First-principles data

compound	symmetry	case	theory	remark	result
HfSi (amorphous)	-	melt-quenched	GGA-PBEsol	a learned potential made the glass	volumetric mass density 9.82 g/cm^3; volume change from the Pnma crystal with as many atoms (uncertain by 0.5 points or more) 4.7 %
gas-phase dissociative ionization e⁻ + Bi(vinyl) → Bi⁺ + C2H3 + 2 e⁻	-	-	r²SCAN-D4//ωB97X-D3(BJ)	not checked against measurements; an atom's spin-orbit lowering may be too small	0 K thermochemical threshold energy 9.52 eV
dissociative electron ionisation of an isolated (CF3)2CO molecule giving neutral CF3C(O)CF2, F⁺ and 2 outgoing electrons	-	parent molecule: hexafluoroacetone	CCSD(T)//ωB97X-D3(BJ)	-	0 K thermochemical threshold energy 22.17 eV
hafnium oxide (HfO2)	Pca21, orthorhombic	hydrogen interstitial defect (H_i), in its lowest form at each charge	r²SCAN	not checked against measurements	relaxation volume in charge state +1 with the Fermi level at the valence band maximum 1.7 Å³; ΔV_rel (q = +1, EF = EC) 3.5 Å³; biaxial strain coefficient of the formation energy ((001) plane, tensile strain positive) in charge state +1, Fermi energy at the valence-band maximum -27 meV/%; strain coefficient of the formation energy for uniaxial stress along [100], tension positive, charge state q = +1, EF = VBM -30 meV/%
Hf0.5Zr0.5O2 (polar orthorhombic, Pca2_1) co-doped with Al on 3.12% and Ga on 3.12% of cation sites, with charge-compensating vacancies on 1.56% of the O sublattice	-	stress-free, one quasi-random Hf15Zr15AlGaO63 cell, uniform polarization reversal with oxygen crossing the cation planes, through Pbcm	r²SCAN	not checked against measurements	barrier height for polarization switching 150.4 meV per formula unit; relative energy of the reversed state (initial state = 0, dopants not redistributed) 7.6 meV per formula unit; half of the polarisation reversal 2P_s along the c-axis 73.2 μC cm⁻²
TiN(111), with a full layer of NH in the places of the next N versus amorphous HfO2 with 6.7 OH per nm²	-	initial uptake of MoO2Cl2 with no inhibitor, precursor at 10 Pa	transition-state theory on optB88-vdW//r²SCAN+rVV10 (no better than guessing on published processes)	r2SCAN+rVV10 missed its lab check on sticking probabilities; first steps on ideal surfaces, not a film's selectivity; one patch of a glass that a learned potential made; the limits are for a further step that takes 1 s or no time; this approach missed its lab check on selectivity	lower limit of log10 of the uptake rate on NH-covered TiN over that on HfO2 (250 °C) -6.3; lower limit of log10 of the uptake rate on NH-covered TiN over that on HfO2 (400 °C) -5.9; lower limit of log10 of the uptake rate on NH-covered TiN over that on HfO2 (550 °C) -5.5; upper limit of log10 of the uptake rate on NH-covered TiN over that on HfO2 (250 °C) -2.3; upper limit of log10 of the uptake rate on NH-covered TiN over that on HfO2 (400 °C) -2.6; upper limit of log10 of the uptake rate on NH-covered TiN over that on HfO2 (550 °C) -2.8
amorphous InGaZnO4 of low density (5.24 g/cm³)	-	Zn atom (neighbours O at 1.85, 1.90 and 2.06 Å; nearest metal Ga at 2.97 Å; 6.06 Å from the defect) at an O vacancy (charge +1; the missing O was bonded to 2 In and 1 Ga; nearest metals In at 2.4 Å, In at 2.5 Å, Ga at 3.1 Å, Ga at 3.1 Å and In at 3.5 Å)	LAK on r²SCAN geometries	a learned potential made the glass; this form is never the stable one in HSE06	s-orbital spin population in the atom's PAW sphere 0.015 electrons; p-orbital spin population in the atom's PAW sphere 0.027 electrons; net spin of d character in the atom's projector augmented-wave sphere 0.018 electrons
the product complex of the gas-phase ligand exchange WO2Cl2 + Si2H6 → WH(O)2Cl + SiH3SiH2Cl	-	singlet	ωB97X-D3(BJ)	-	S − S(separated reactants) at 298 K and 1 bar -147.7 J/(mol K); Hirshfeld fragment charge (first reactant) -0.08 e
zinc-blende Si0.5Ge0.5	F-43m, cubic	carbon interstitial defect (C_i), an ordered alloy, charge +1, spin 1/2, about C2v symmetry, nucleus: C with 2 Si at 1.84 Å and 1 Ge at 1.88 Å, part of the defect and with the most spin	DD-PBE0 on HSE06 geometries	sensitive to the k-mesh; rough, as it's sensitive to the k-mesh	isotropic ¹³C hyperfine coupling constant 41.2 MHz; ¹³C anisotropic hyperfine parameter b (A∥ = a + 2b) 39.3 MHz
H-terminated Ge(110)	-	reaction H* + H* → H2(g) (recombinative desorption) at two bonded surface atoms (Ge-H and Ge-H), 1.36 nm² cell	HSE06-D3(BJ)//r²SCAN+rVV10	not checked against measurements	E_rxn to fully separated products 1.42 eV; reaction energy to the adsorbed products, before desorption 1.33 eV; E_des of the gaseous product 0.09 eV
the gas-phase ligand exchange Ir(MeCp)(chd) + Al(CH3)3 → Ir(CH3)(chd) + Al(MeCp)(CH3)2	-	chd: 1,3-cyclohexadiene	transition-state theory with Eckart tunneling on ωB97M-V//ωB97X-D3(BJ)	not checked against measurements; in ωB97M-V at 300 °C it's limited by the products' separation, so only an upper bound	log10 of the fraction of collisions leading to reaction at 100 °C (high-pressure limit) -25.0; log10 of the fraction of collisions leading to reaction at 200 °C (high-pressure limit) -19.5; log10 of the fraction of collisions leading to reaction at 300 °C (high-pressure limit) -16.0; log10 of the fraction of collisions leading to reaction at 400 °C (high-pressure limit) -13.8
gaseous TeBr3⁺	-	singlet, cation of: tellurium tribromide	ωB97X-D3(BJ)	-	zero-point vibrational energy (ZPVE) 0.074 eV
Mg(EtCp)2 adsorbed on α-cristobalite SiO2(101) with 4.9 single silanols per nm²	-	coverage 0.61 per nm², intact	r²SCAN+rVV10	this method missed its lab check	binding energy to the surface (negative if bound) -0.93 eV
gamma-Nb4N3	I4/mmm, tetragonal	r2SCAN structure	r²SCAN	-	a-axis ρ₀λ figure of merit in the constant-mean-free-path approximation 9.45 ×10⁻¹⁶ Ω m²; ρ₀λ product along c (constant mean free path approximation) 13.9 ×10⁻¹⁶ Ω m²; product of bulk resistivity and electron mean free path ρ0λ (constant λ, conductivity averaged over directions) 10.6 ×10⁻¹⁶ Ω m²
fluorine ingress at the Al/Sc-terminated (111) face of Al3Sc	-	1.1 F atoms/nm², from its most stable site up to 2.15 Å deep to that 2.15 to 4.3 Å deep	RPBE + harmonic transition-state theory on rescaled rev-vdW-DF2 geometries and vibrations	not checked against measurements	log10 k (k in s⁻¹) at 200 °C 8.6; log10 k (k in s⁻¹) at 300 °C 9.3; log10 k (k in s⁻¹) at 400 °C 9.8
overlayer of CO on Al-terminated Al3Ti(110)	-	1.4 nm² cell	rev-vdW-DF2	not checked against measurements; the surface itself rearranges	ΔE_ads per adsorbate (mean, 6.4 nm^-2, negative = exothermic) -1.05 eV; ΔE_ads per adsorbate (mean, 8.6 nm^-2, negative = exothermic) -0.99 eV
H atom in an interstitial position near the boundary between monoclinic HfO2(001) and amorphous SiO2	-	3.2 Å into the amorphous SiO2 from interface 2, bonded to 1 O at charge +1, bonded to 1 Si at charge -1, Fermi level at the VBM of monoclinic HfO2, against H2 molecules	r²SCAN	one site in one model; not checked against measurements	defect formation energy E_f for q = 0 2.26 eV
electron-induced dipolar dissociation of gaseous TeF2 into F⁻ and TeF⁺	-	-	r²SCAN-D4//ωB97X-D3(BJ)	not checked against measurements	0 K thermochemical threshold energy 9.47 eV
bare Ru(0001) slab	-	reaction Ru(EtCp)2 → C14H17Ru* + H* (by C-H scission; Ru(EtCp)2 = bis(ethylcyclopentadienyl)ruthenium) at a full inhibitor layer of chlorotrimethylsilane (bound by SiMe3Cl → SiC3H8Cl* + ½ H2; 1.9 per nm²), less one molecule per cell,, 1.57 nm² cell	optB88-vdW//r²SCAN+rVV10	not checked against measurements; an unconfirmed saddle; the inhibitors move aside, over an unknown barrier; the reference layer relaxed to a lower form	ΔE‡ relative to the separated reactants -0.88 eV; activation energy Ea referenced to the adsorbed state 0.58 eV; inhibitor-induced shift in transition-state energy (inhibited minus uninhibited surface, each at its best site) 0.80 eV
SrSnO3 perovskite	-	(001) film at +3% biaxial strain, space group Pnma	HSE06 on r²SCAN+rVV10 geometries	not checked against measurements	theoretical VBM–CBM gap 3.21 eV
gas-phase dissociative electron attachment e⁻ + HfMe4 → HfMe3⁻ + CH3	-	-	ωB97M-V//ωB97X-D3(BJ)	not checked against measurements	0 K thermochemical threshold energy 3.16 eV
clean GaN(11-20)	-	reaction Be (adatom) + Ga (top layer) → Be (top layer) + Ga (adatom) (an adatom's exchange into the top layer), 1.14 nm² cell	HSE06-D3(BJ)//r²SCAN+rVV10	not checked against measurements	forward activation energy 0.74 eV; reverse barrier 2.62 eV
gas-phase reaction GeH3Ph → GeH2 + C6H6	-	-	transition-state theory on ωB97M(2)//PBE0-D3(BJ)	not checked against measurements	common logarithm of the unimolecular rate coefficient in the high-pressure limit (s⁻¹), 200 °C -14.1; common logarithm of the unimolecular rate coefficient in the high-pressure limit (s⁻¹), 300 °C -9.3; common logarithm of the unimolecular rate coefficient in the high-pressure limit (s⁻¹), 400 °C -5.9
an extra In atom in borosilicate glass with four B to 15 Si	-	Fermi level at mid-gap	HSE06 on r²SCAN geometries	not checked against measurements; the glass is a bond-switching model	ground-state charge state 1 e